DFT results

Task: estimate the DFT-PBEsol result for the band of the O-H stretch of hydrogen-bonded OH bonded to Si (the higher in wavenumber of 2 such; one mode per cell) at the reacting site before the step O-H* + SiMe3(NEt2) → O-SiMe2(NEt2)* + CH4 on a-SiO₂ with 4.1 surface OH sites per nm² (cell area 1.5 nm²) (remark: not checked against measurements; one small patch, and a learned potential made the glass; rough, from few k-points).
Answer: IR intensity per cell summed over both in-plane directions 650 km/mol

Task: estimate the DFT-PBEsol result for the band of the wag of BH2 bonded to two Si (mixed with the antisymmetric Si-B stretch of BH2 bonded to two Si; one mode per cell) at the reacting site after the step BH3(g) + H* → BH2* + H2(g) (at a surface Si atom) on H-terminated Si(001)-(2×1) (cell area 2.4 nm²) (remark: not checked against measurements; other bonds also changed, which the equation doesn't show; the product may have lower forms; rough, from few k-points).
Answer: IR intensity per cell summed over both in-plane directions 0.4 km/mol